{"formula": "gas-phase protolysis of Ir(hfac)(CO)2 by HI to IrI(CO)2 + H(hfac)", "case": "Hhfac: hexafluoroacetylacetone (enol), hfac: hexafluoroacetylacetonate", "xc": "ωB97X-D3(BJ)", "ΔSTS (298 K, 1 bar, singlet, step 1 of 2, vs. separated reactants) [J/(mol K)]": -155.4, "ΔZPE‡ relative to separated reactants (singlet path, step 1 of 2) [kJ/mol]": 2.6}
{"formula": "homogeneous gas reaction in which W(CH3)6 and Zn(C2H5)2 swap ligands to yield W(C2H5)(CH3)5 and Zn(C2H5)(CH3)", "xc": "ωB97X-D3(BJ)", "ΔSTS (298 K, 1 bar, singlet, step 2 of 2, vs. separated reactants) [J/(mol K)]": -220.1, "ΔZPE‡ relative to separated reactants (singlet path, step 2 of 2) [kJ/mol]": 10.9}
{"formula": "gas-phase reaction Mo(CH2CHCH2)4 + HCl → Mo(CH2CHCH2)3Cl + CH3CHCH2", "xc": "ωB97X-D3(BJ)", "ΔSTS (298 K, 1 bar, singlet, step 1 of 2, vs. separated reactants) [J/(mol K)]": -130.4, "ΔZPE‡ relative to separated reactants (singlet path, step 1 of 2) [kJ/mol]": 1.7}
{"formula": "the gas-phase ligand exchange Ru(CH3)Cp(CO)2 + Zn(C2H5)2 → Ru(C2H5)Cp(CO)2 + Zn(C2H5)(CH3)", "xc": "ωB97X-D3(BJ)", "singlet-path TS entropy at 298 K and 1 bar with respect to infinitely separated reactants [J/(mol K)]": -204.8, "zero-point energy contribution to the TS enthalpy on the singlet path relative to isolated reactants [kJ/mol]": 1.5}